Computed values

orthorhombic Ba₂CaBi₂ (No. 36), Te dopant on a Bi site, 4a site at (0, 0.18, 0.74) by HSE06 → trap level E_t − E_v (+1/0) 1.34 eV, trap depth E_c − E_t (+1/0) 0.02 eV